DFT (PBE) predicts that the (001) surface of IrCoSi2 [P21] (9.3 Å film) has a mean nearest-neighbour (NN) spacing of 2.359 angstrom, a separation of the film's two opposite outermost atomic planes of 7.565 angstrom and a shortest interatomic distance d_min of 2.301 angstrom. DFT (PBE) gives Y2AlSc4N7 [C2/m, No. 12] a theoretical density of 4.725 g/cm3, a mean nearest-neighbour (NN) spacing of 2.232 angstrom, a lattice parameter a of 10.76 angstrom, a b of 3.239 angstrom, a lattice parameter c of 9.789 angstrom and a β (conventional cell) of 95.99 degrees. DFT (r2SCAN) predicts that Sn incorporated on the Sb sublattice (Sn_Sb) in CuMnSb [I-4m2, No. 119] (1 in 8) has an electronic DOS in a window of about ±0.4 eV centered on the Fermi energy of 0.216 states/eV per atom, a total spin magnetic moment of the cell of 0.066 μ_B and a max. atomic spin moment m_s of 4.134 μ_B. DFT (PBE) predicts that an ultrathin sheet of cadmium chloride [R-3m, No. 166] (1 layer) has an electron affinity of 4.05 eV. DFT-LDA gives the (010) surface of SnSiO4 [Cmmm] (9.6 Å film) an ionization potential of 7.28 eV. DFT (PBE) predicts that β-Ge3N4 [P63/m] has a lattice parameter a of 8.121 angstrom and a lattice parameter c of 3.111 angstrom. When Ge3N4 (P63/m) is measured, a = 8.038, c = 3.074 Å (β). MACE-MPA-0 (machine-learned potential) gives the (0 0 1) orthorhombic SrCuO2 surface (6.0 Å film) a surface energy σ of 0.84 J/m2. PBE+D3(BJ) predicts that a neutral S vacancy (V_S) (site 3 of 4) in HfZrS4 [P-3m1, No. 164] (36-atom cell) (remark: doubtful: the moment doesn't fit the electron count, so bands are partly filled on this k-mesh) has a total spin magnetic moment of the cell of 0.875 μ_B and a max. atomic spin moment m_s of 0.136 μ_B. DFT (r2SCAN) gives a neutral Cd vacancy (V_Cd) (site 4 of 4) in Cd8S7Se [Cmmm, No. 65] (32-atom cell) a mean outward NN displacement Δr around the defect of 0.115 angstrom and a greatest distance moved by any host atom of 0.125 angstrom. DFT (PBE) gives the (010) surface of ScAl3N4 [Cm] (4.8 Å film) an electron affinity of 2.87 eV. PBE+D3(BJ) predicts that an ultrathin sheet of HfSTe [P3m1, No. 156] (3 layers) has a mean nearest-neighbour (NN) spacing of 2.652 angstrom, a geometric thickness (center to center of the outermost atoms) of 15.74 angstrom and a mean interlayer spacing ⟨d⟩ of 6.253 angstrom. DFT (r2SCAN) predicts that Pd incorporated on the Ag sublattice (Pd_Ag) (site 1 of 2) in ε-Ag3Sn (1 in 24) has an electronic DOS in a window of about ±0.4 eV centered on the Fermi energy of 0.258 states/eV per atom.